Calculations on a Zn atom (in C2H5Zn; bonded to C, and to O of the surface) of the adsorbed product of the step O-H* + ZnEt2 → O-ZnEt* + C2H6 on β-Si₃N₄(0001) slab terminated by 6.0 OH and 6.0 NH per square nanometer of surface (at a coverage of 0.67/nm²) with r2SCAN ΔSCF on r2SCAN+rVV10 geometries (remark: not checked against measurements; the surface is metastable, as it has a lower form; the product may have lower forms) yield a ΔE_B(Zn 2p3/2) relative to Zn bonded to 2 C in gas-phase DEZ of 0.13 eV, an initial-state part of the Zn 2p3/2 shift (relative to Zn bonded to 2 C in gaseous ZnEt2) of 0.98 eV and a final-state (screening) part of the Zn 2p3/2 shift (relative to Zn bonded to 2 C in gaseous ZnEt2) of -0.85 eV. Calculations on a Zn atom (in C2H5Zn; bonded to C, and to 2 Cl of the surface) of reacted ZnEt2 (split into C2H5ClZn (with Cl from the slab, on Cl) and C2H5 (on Ge)) on Si₀.₅Ge₀.₅(100)-(2×1):Cl with one Cl per dimer atom (at a coverage of 0.82/nm²) with HSE06 ΔSCF on r2SCAN+rVV10 geometries (remark: not checked against measurements; one random arrangement of the alloy; other products may be lower) yield a ΔE_B(Zn 2p3/2) relative to Zn bonded to 2 C in gas-phase DEZ of -0.37 eV. Calculations on a surface Zn atom (bonded to 3 S, and to S of the adsorbate; 0.2 Å below the adsorbate-free surface's top heavy atom) beside intact adsorbed EtSH on bare zinc-blende ZnS(110) (at a coverage of 0.82/nm²) with PBEsol ΔSCF on r2SCAN+rVV10 geometries (remark: its lab check passed, but had no case like this) yield a Zn 2p3/2 BE shift from the substrate signal of -0.10 eV. With RPBE ΔSCF on r2SCAN+rVV10 geometries, we obtain for a Zn atom (in C2H5Zn; bonded to C, and to 3 Pd of the surface) of the adsorbed product of the step ZnEt2 → ZnEt* + Et* on bare Pd(111) (coverage 0.95 per nm²) (remark: not checked against measurements; the product may have lower forms) a work-function-corrected Zn 2p3/2 core-level shift relative to Zn bonded to 2 C in gaseous ZnEt2 (adsorbate-free surface Φ added) of -2.45 eV. Calculations on a surface Zn atom (bonded to 3 O, and to O of the adsorbate; 0.1 Å above the adsorbate-free surface's top heavy atom) beside reacted MoO2Cl2 (split into ClMoO2 (on O and Zn) and Cl (on Zn)) on bare (10-10) facet of hexagonal wurtzite ZnO (at a coverage of 0.75/nm²) with r2SCAN ΔSCF on r2SCAN+rVV10 geometries (remark: its lab check passed, but had no case like this; other products may be lower) yield a Zn 2p3/2 BE shift from the substrate signal of 0.40 eV, a Zn 2p3/2 initial-state shift vs. the substrate line of 0.31 eV and a ΔBE_final(Zn 2p3/2) vs. substrate peak of 0.09 eV.